{"formula": "rhombohedral Bi2AuK5", "sg": "R-3m, rhombohedral", "xc": "HSE", "calculated smallest direct gap [eV]": 0.935}
{"formula": "cubic YLiTl2I6", "sg": "Fm-3m, cubic", "xc": "WC", "volume [Å³/atom]": 38.5}
{"formula": "4H-SiC", "sg": "P63mc", "case": "at 7.5 GPa", "xc": "r²SCAN", "change in volume [%]": -3.057}
{"formula": "In3GaP3As", "sg": "Pm", "case": "-1.5% biaxial strain in the (001) plane", "xc": "HSE", "longest distance from In to its first shell of neighbours [Å]": 2.629, "strain normal to the (001) plane [%]": 1.007}
{"formula": "cubic Cu2YLa", "sg": "Fm-3m, cubic", "xc": "PET-OMat-S (machine-learned potential)", "formation energy [eV/atom]": -0.18}
{"formula": "monoclinic HgSbO2I", "sg": "P21/m, monoclinic", "xc": "GGA-PBEsol", "calculated smallest direct gap [eV]": 1.681}
{"formula": "monoclinic Sr4AsSbBr2", "sg": "P2/m, monoclinic", "xc": "PET-OMat-S (machine-learned potential)", "volume [Å³/atom]": 36.0}
{"formula": "orthorhombic AuNCO", "sg": "Cmcm, orthorhombic", "xc": "evGW0@PBEsol", "calculated smallest direct gap [eV]": 2.238}
{"formula": "rhombohedral TaHfC2", "sg": "R-3m, rhombohedral", "xc": "r²SCAN", "density of states within about 0.2 eV of the Fermi level [states/eV per atom]": 0.265, "mean Fermi velocity [10⁵ m/s]": 7.840, "Drude plasma energy (mean over directions) [eV]": 6.430, "Drude plasma energy (in the basal plane) [eV]": 6.350, "Drude plasma energy (along c) [eV]": 6.587, "resistivity times mean free path, ρλ (mean over directions) [10⁻¹⁶ Ω m²]": 10.24}
{"formula": "orthorhombic BiCu2Ag", "sg": "Pmmn, orthorhombic", "xc": "WC", "formation energy [eV/atom]": 0.21}
{"formula": "tetragonal Ag4NaI5", "sg": "I4/mmm, tetragonal", "xc": "HSE", "calculated smallest direct gap [eV]": 3.170}
{"formula": "orthorhombic Zn3BeSeTe3", "sg": "Pmm2, orthorhombic", "xc": "PET-MAD-S 1.6+D3(BJ) (machine-learned potential)", "formation energy [eV/atom]": -0.59}